Calculated properties

monoclinic-phase HfO2 (P21/c) with 3.12% of anion sites occupied by Se (stress-free, Hf32O62Se2 cell) was studied in HSE06 on r²SCAN+rVV10 geometries (remark: not checked against measurements), where its energy referenced to the polar Pca21 structure equals -76.7 meV per formula unit.

the reaction RhCp(CO)2* → Rh(cyclo[CCHCHCHCH])(CO)2* + H* on Rh(111) precovered with 5.7 CO per nm² (1.57 nm² cell) was studied in harmonic transition-state theory on r²SCAN+rVV10//rev-vdW-DF2 (remark: the same calculation in rev-vdW-DF2 missed its lab check on clean surfaces' barriers; a ligand is bound by another atom than usual; an adsorbate's ring lies on the surface, and has nearly left its metal; the barrier may be too high, as the path starts above the reactants' lowest state; the slab's lower magnetic state isn't used), where its log10(k_rev/s⁻¹) at 300 °C, per site at unit coverages equals 1.1.